Computed values

## hexagonal TiZrSnC (No. 186)
MACE-MPA-0 (machine-learned potential) results
formation energy: -0.76 eV/atom

## tetragonal SrRhSn (No. 129)
r2SCAN results
lattice constant a: 4.565 Å
lattice constant c: 7.462 Å
density: 6.604 g/cm³
mean distance to the nearest neighbour: 2.877 Å
mean distance from Sr to its 8 nearest neighbours: 3.315 Å